PBEsol ΔSCF on r2SCAN+rVV10 geometries run on partially F-terminated AlN(0001) (three F to every four top Al atoms), Zn atom (bonded to 2 C, and to F and 2 Al of the surface) of intact adsorbed ZnEt2, surface concentration Γ = 1.00 nm⁻² (remark: its lab check passed, but had no case like this; the slab has an unscreened polarization field; the slab's own field lowers the top's lines by roughly 0.55 eV against the substrate's; its calibration, in a metal, may not carry over; at best metastable, as a reacted form is lower; a bond of the surface opens) finished: binding energy E_b of the zinc 2p3/2 level with respect to the vacuum level of the surface without adsorbates (calibrated to one measured line) = 1029.27 eV
r2SCAN ΔSCF on r2SCAN+rVV10 geometries run on hydroxyl-terminated wurtzite ZnO(0001) with bridging OH at a surface density of 5.6 nm⁻², surface Zn atom (bonded to 3 O, and to N of the adsorbate; 1.1 Å below the adsorbate-free surface's top heavy atom) beside the adsorbed product of the step O-H* + In(NMe2)3 → O-In(NMe2)2* + HNMe2, surface concentration Γ = 0.92 nm⁻² (remark: its lab check passed, but had no case like this; the slab has an unscreened polarization field; the slab's own field lowers the top's lines by roughly 0.2 eV against the substrate's; its calibration, in a metal, may not carry over; the product may have lower forms; less sure, as electrons probably drifted into a level that the hole pulls down) finished: binding energy E_b of the zinc 2p3/2 level with respect to the vacuum level of the surface without adsorbates (calibrated to one measured line) = 1024.25 eV
PBEsol ΔSCF on r2SCAN+rVV10 geometries run on bare zinc-blende ZnS(110), surface Zn atom (bonded to 3 S, and to N of the adsorbate; level with the adsorbate-free surface's top heavy atom) beside intact adsorbed SiMe3(NMe2), surface concentration Γ = 0.82 nm⁻² (remark: its lab check passed, but had no case like this; its calibration, in a metal, may not carry over) finished: binding energy E_b of the zinc 2p3/2 level with respect to the vacuum level of the surface without adsorbates (calibrated to one measured line) = 1026.98 eV
PBEsol ΔSCF on r2SCAN+rVV10 geometries run on clean (-111)-oriented monoclinic ZrO2 surface, Zn atom (bonded to 2 C, and to 2 O of the surface) of intact adsorbed ZnEt2, surface concentration Γ = 0.75 nm⁻² (remark: its lab check passed, but had no case like this; its calibration, in a metal, may not carry over) finished: binding energy E_b of the zinc 2p3/2 level with respect to the vacuum level of the surface without adsorbates (calibrated to one measured line) = 1026.19 eV
r2SCAN ΔSCF on r2SCAN+rVV10 geometries run on Al(111) (clean surface), Zn atom (bonded to 7 Al of the surface) of the adsorbed product of the step ZnEt* → Zn* + Et* (earlier: ZnEt2 dissociates at its bond to Et), surface concentration Γ = 0.91 nm⁻² (remark: its lab check passed, but had no case like this; its calibration, in a metal, may not carry over; the product may have lower forms) finished: Zn 2p3/2 binding energy (referenced to the Fermi level, calibrated to one measured line) = 1021.58 eV
PBEsol ΔSCF on r2SCAN+rVV10 geometries run on amorphous InGaZnO4 with a surface OH density of 6.9 nm⁻², Zn atom (bonded to 2 C, and to O of the surface) of intact adsorbed ZnEt2, surface concentration Γ = 0.43 nm⁻² (remark: its lab check passed, but had no case like this; one small patch, and a learned potential made the glass; the surface is metastable, as it has a lower form; its calibration, in a metal, may not carry over) finished: binding energy E_b of the zinc 2p3/2 level with respect to the vacuum level of the surface without adsorbates (calibrated to one measured line) = 1026.33 eV